compound; symmetry; case; theory; remark; result
amorphous Si3N4 with 4.3 NH2 and 4.3 NH per nm²; -; "reaction [C2H3O2]* + Hf(MeCp)2Me2 → Me* + [C2H3O2]Hf(MeCp)2Me (Hf(MeCp)2Me2 = dimethylbis(methylcyclopentadienyl)hafnium) at a full inhibitor layer of acetic acid (bound by AcOH + NH2* → C2H3O2* + NH3; 4.3 per nm²), 1.16 nm² cell, gas at 10 Pa"; transition-state theory on optB88-vdW//r²SCAN+rVV10; "not checked against measurements; an unconfirmed saddle; its edge-sharing tetrahedra may be unusually reactive; one patch of a glass that a learned potential made; the slab has a lower form; with estimated vibrations"; "Arrhenius activation energy referenced to the adsorbed state at 250 °C 2.53 eV; log10 of the first-order rate constant for reaction of the adsorbed species, in s⁻¹, at 250 °C -13.1; log10 of the rate constant of the reverse reaction in s⁻¹ at 250 °C -18.1; log10 of the reaction probability at 250 °C -20.9"
monoclinic HfO2; P21/c, No. 14; Hf-site Na, net spin 1 μB at charge -2 and 0 μB at charge -3; HISS; "one charge is never the lowest (negative U); the host also self-traps holes; such barriers missed their lab check, and real ones can be far lower"; ΔE_b for h⁺ capture (Marcus), initial charge state -3 0.01 eV
an isolated pair of neutral S and Ba atoms; -; lowest electronic state found, spin-unrestricted; scalar-relativistic CCSD(T); unlike r2SCAN's; net number of unpaired electrons at 1.3 Å 0.00
molecular N2 trapped interstitially in an amorphous In/Ga/Zn oxide, In:Ga:Zn = 3:2:1; -; at a site beside a void where it rests at charge 0 as an N2 molecule, with N bonded to no metal, and N bonded to In at 2.49 Å, Fermi level at the conduction band minimum, against N2 gas; HSE; "a learned potential made the glass; not checked against measurements; without dispersion; one site in one model"; ΔE_f (charge 0) 1.95 eV
Cu7Cd4As; Pnnm; r2SCAN structure, axes c < a < b; HSE; -; "Sharvin conductance per unit area through the (001) plane 0.409 ×10¹⁵ S/m²; Sharvin conductance per unit area through the (100) plane 0.377 ×10¹⁵ S/m²; Sharvin conductance per unit area through the (010) plane 0.417 ×10¹⁵ S/m²; Sharvin conductance per unit area through the (110) plane 0.393 ×10¹⁵ S/m²; Sharvin conductance per unit area through the (101) plane 0.400 ×10¹⁵ S/m²; Sharvin conductance per unit area through the (011) plane 0.419 ×10¹⁵ S/m²"
amorphous HfO2 MIM capacitor with Ru(0001) electrodes; -; "Ru atom (bonded to 1 O at 2.42 Å and 9 Ru at 2.56 to 2.84 Å; in the electrode's outer plane) in a stack"; PBEsol ΔSCF on r²SCAN geometries; "atoms' shifts narrowly missed their lab check; one small model of the interface; the stack has a lower, rebuilt form"; "Ru 3d binding energy relative to gas-phase RuO4 (solid referenced to the Fermi level, gas to the vacuum level) -14.93 eV; Ru 3d core-level shift relative to the mean binding energy inside the electrode -0.35 eV; Ru 3d core-level shift in the initial-state approximation, referenced to the mean line inside the electrode -0.23 eV; Ru 3d ΔBE (screening contribution, vs. electrode-interior average) -0.12 eV"
aqueous oxidation of the Ge-Ge bond of GeH2(GeH3)-GeH3 (a cluster model of germanium) by H2O2 with H3O⁺; -; 3 further explicit waters, etchant at 1 mol/L, its parts already together, one-step oxidation; PBE0-D3(BJ)/SMD//B3LYP-D4; "this method missed its lab check; ωB97M-V's barriers for Ge and SiGe are far above those from measured etch rates"; "Gibbs free energy of activation ΔG‡ at 25 °C for the greatest climb from the reactants or any previously reached minimum 127.9 kJ mol⁻¹; base-10 logarithm of the per-bond Eyring rate in s⁻¹ at 25 °C and a pre-associated etchant concentration of 1 mol L⁻¹ -9.6"
product complex (PC) for the ligand exchange SiHCl3(g) + AlH3(g) → SiH2Cl2(g) + AlH2Cl(g); -; singlet; ωB97X-D3(BJ); -; "d(Al–Cl) for the bond formed by the reaction 2.14 Å; Mayer bond order of the Al–Cl bond formed in the reaction 1.02"
C2H5(a) → C2H4(a) + H(a) on Ti5Si3(0001)-Si/Ti; -; -; optB88-vdW//rev-vdW-DF2; "not checked against measurements; the program warned about an electronic state"; ΔE of reaction with adsorbates at infinite separation -0.70 eV
pristine (110) facet of W; -; ordered monolayer of the phosphonic acid C4H11O3P (R-PO(OH)2 → RPO3* + H2, R = butyl); BEEF-vdW on rev-vdW-DF2 geometries; "not checked against measurements; a small difference, which magnifies errors"; "ΔE per added molecule (3.54 → 4.04 molecules/nm², ΔE < 0 favorable) -3.5 eV; ΔE per added molecule (4.04 → 4.72 molecules/nm², ΔE < 0 favorable) -2.8 eV"
Pt; Fm-3m; interstitial O at the intrinsic stacking fault on (111); r²SCAN; not checked against measurements; ΔE_seg, most favourable site in the fault, negative values favouring segregation -0.328 eV
third transition state in the aqueous cleavage of the Sn-O bond of Sn(OH)3-OGa(OH)2(H2O) (a cluster model of an oxide of In, Ga, Zn or Sn, such as IGZO or ITO) by HF with H3O⁺; -; "3 further explicit waters, etchant at 1 mol/L, its parts already together, a path on which the metal first binds the new group; at this point: Sn-O breaks"; B3LYP-D4/C-PCM; -; "Sn–O distance to the leaving group 3.301 Å; magnitude of the imaginary vibrational frequency 94 cm^-1"
gaseous AsO2F⁻; -; doublet, anion of: fluorodioxoarsenic; ωB97X-D3(BJ); -; "distance from the arsenic centre to a ligand oxygen atom 1.652 Å; internuclear separation R(As–F) 1.805 Å; ∠F–As–O 105 deg; O–As–O angle 122 deg"
aqueous equilibrium [BaCl(H2O)7]⁺ + H2O ⇌ [BaCl(OH)(H2O)7] + H⁺; -; -; r²SCAN-D4/SMD//B3LYP-D4 with no outer waters and a literature proton hydration energy; "the same calculation in ωB97M-V/SMD missed its lab check; the method's mean absolute error on like measurements is 4.0 log units"; −log₁₀ K_a (T = 25 °C) 15.1
reaction Si(CH3)(N(C(CH3)(NCH(CH3)2))(CH(CH3)2))* → SiN(C(CH3)(NCH(CH3)2))(CH(CH3)2)* + CH3* on Cu(111); -; -; rev-vdW-DF2; not checked against measurements; ΔE of reaction with adsorbates at infinite separation 0.67 eV
fluorinated α-Al2O3(0001), with 10.2 F per nm²; -; reaction Al* + 3 F* + 3 CH3OH(g) → Al vacancy + Al(OCH3)3(g) + 3 HF(g) at a top Al atom (originally bonded to 3 F and 3 O), in a rebuilt form of the surface, 1.37 nm² cell; r²SCAN+rVV10; "this method missed its lab check on which materials etch; the starting site has a lower form; the surface has many rebuilt forms, and lower ones may exist"; overall reaction energy, normalized per atom removed 6.29 eV
InGaZnO4 (amorphous, quench rate = 270 K/ps); -; "O atom (bonded to 1 In, 1 Ga and 2 Zn; 3.29 Å from the defect) at interstitial H (charge +1; as a hydroxyl; nearest metals Zn at 2.3 Å, Zn at 2.4 Å, Ga at 2.5 Å, Ga at 2.8 Å and In at 3.2 Å)"; r²SCAN; "not checked against measurements; a learned potential made the glass; without the cell's charged background, about 0.2 eV higher per unit of positive charge; with the core hole its sign may differ"; "ΔE_B(O 1s, initial state) with respect to the pristine-film O average 1.11 eV; initial-state O 1s core-level shift (CLS) from the same atom's binding energy in the pristine structure 0.75 eV"
amorphous In2O3; -; "O atom (bonded to 4 In; 3.01 Å from the defect) at interstitial H (charge -1; as a hydroxyl; nearest metals In at 2.9 Å, In at 2.9 Å, In at 2.9 Å, In at 3.0 Å and In at 3.0 Å)"; LAK on r²SCAN geometries; "such values missed their lab check; a learned potential made the glass; it may ionize in a larger cell; metals trap two of the electrons, and in HSE06 such forms are almost never as stable as charge +1; includes a lasting rearrangement of the glass"; ¹⁷O QCC (C_Q) 2.67 MHz
interstitial C at the coincidence interface of Al-terminated θ-CuAl2(001) with Ti(0001); -; one solute atom per 1.08 nm², matched at 3:15 surface cells, rotated by 15°, Ti strained by 0.1% and -3.6%; r²SCAN; "not checked against measurements; an idealized interface, with no sites tried inside the Ti; the partner has distorted; the host has moments that may be an artifact; the interface was relaxed in a higher electronic state; the conductor would break within itself first"; free-surface segregation energy from an interstitial site in bulk CuAl2 (negative if bound) (solute on the Ti fracture surface) -2.44 eV
clean (0001) surface of ruthenium; -; "bis(ethylcyclopentadienyl)ruthenium adsorbed on a full inhibitor layer of iodoethane (bound by EtI → C2H4* + I* + ½ H2; 2.5 per nm²), 1.57 nm² cell"; r²SCAN+rVV10; -; "shortest hydrogen–iodine distance, from the molecule to an inhibitor 3.12 Å; Ru height of the precursor above the pristine layer's top heavy atom 3.3 Å; net Bader charge of the adsorbed molecule -0.04 e"
O vacancy holding two H in amorphous In-Ga oxide (In:Ga = 1:5); -; mean over sites; DD-PBE0; "a learned potential made the glass; not checked against measurements"; "E_c − ε(2+/0) 0.47 eV; E_C − ε(+2/0) after any downhill hop in each charge state 0.49 eV"
the reaction Rh(EtCp)(cod)* + O* → Rh(cyclo[CH2CH2CHCHCH2CHCHCH])(EtCp)* + OH* on Rh(211); -; cod: 1,5-cyclooctadiene; RPBE//rev-vdW-DF2; -; activation barrier with respect to the separately adsorbed reactants 0.84 eV
Y-doped wurtzite AlN with Y on 16.7% of cation sites; -; (0001) film at +2% biaxial strain, one quasi-random Al40Y8N48 cell, single domain; r²SCAN; not checked against measurements; "elastic constant C11 293 GPa; elastic constant C12 116 GPa; elastic constant C13 109 GPa; elastic constant C33 258 GPa; elastic constant C44 106 GPa"
Sn2AuLi2; I41/amd, No. 141; r2SCAN structure; HSE06 + Boltzmann transport with a constant mean free path; the same calculation in r2SCAN missed its lab check; "apparent carrier density 1/(e·abs(⟨R_H⟩)) at 295 K 0.989 ×10²² cm⁻³; Hall mobility per nanometre of carrier mean free path (T = 295 K) 3.29 cm2/V·s"
HfZrO4; P21; interstitial H, an ordered alloy; r²SCAN with HSE06 band edges; "a lower state may be missing; the carriers may be the host's own; the host's gap may be too narrow; the carriers probably lie mostly on the host's atoms"; "ε(+/-) − E_v 3.91 eV; E_c − ε(+/-) 1.80 eV"
a-In-Ga-O (cation ratio In:Ga = 2:1); -; O atom (bonded to 3 In and 1 Ga at 1.95 to 2.40 Å), defect-free, quenched sample 1; r²SCAN; "such values missed their lab check; a learned potential made the glass; the sign means little, as η is near 1"; "¹⁷O QCC (C_Q) -2.79 MHz; quadrupolar asymmetry 0.90"
reaction Ta(CH3NCH2)(N(CH3)2)* → Ta(N(CH3)2)* + CH3NCH2* on Al-terminated Al3Ta(110); -; -; rev-vdW-DF2; "this method missed its lab check; a much lower path may exist"; E_a from the adsorbed reactant 1.94 eV
alpha-quartz SiO2; -; Si-site Fe, charge +1, spin 3/2, about C2 symmetry, nucleus: Fe with 4 O at 1.69 Å, part of the defect and with the most spin; HSE; "transition-metal guests' couplings missed their lab check; the orbital term is left out, and may be large"; "principal component of the ⁵⁷Fe hyperfine tensor (smallest in absolute value) -9.84 MHz; ⁵⁷Fe hyperfine coupling constant A_2 (principal values A_1, A_2, A_3 in order of magnitude) -10.2 MHz; ⁵⁷Fe hyperfine A-tensor principal value (largest in magnitude) -21.0 MHz; core-polarization contribution to the ⁵⁷Fe isotropic hyperfine coupling constant -28.5 MHz"
GaN; -; Ga-site Co, in its lowest form at each charge; HSE; not checked against measurements; "P_min (q = 0), lowest principal value of the elastic dipole tensor P_ij (P > 0 for expansion) -0.6 eV; middle principal value of the elastic dipole tensor P_ij at q = 0 (positive = expands the crystal) -0.4 eV; largest principal value of the elastic dipole tensor in charge state 0 (positive for lattice expansion) 0.8 eV"
gaseous In(OMe)3; -; name: trimethoxoindium; CCSD(T)//ωB97X-D3(BJ); not checked against measurements; "ionisation energy (vertical) 10.06 eV; adiabatic ionization energy 9.09 eV; EA_vert 0.32 eV; electron affinity (adiabatic) 1.50 eV; anion VDE 2.64 eV"
Al/Ni-terminated NiAl(110) with one Ni atom 2.1 Å below the surface replaced by Ga; -; -; BEEF-vdW on rescaled rev-vdW-DF2 geometries; the same calculation in rev-vdW-DF2 missed its lab check on pure metals; "E_sub (Ga from GaH3(g) − 3/2 H2(g), Ni to FM bulk Ni) 0.16 eV; energy change on moving the impurity to this site from an equivalent site 4.2 Å below the surface -0.41 eV"
SiCl3CH3/CoSi(100) with mixed Co/Si termination; -; -; rev-vdW-DF2; "this method missed its lab check on binding energies; an adsorbed state has a lower form, perhaps behind a barrier"; "ΔG_ads (harmonic approximation, 200 °C, 10 Pa) 0.56 eV; ΔG_ads (harmonic approximation, 300 °C, 10 Pa) 0.81 eV; ΔG_ads (harmonic approximation, 400 °C, 10 Pa) 1.05 eV"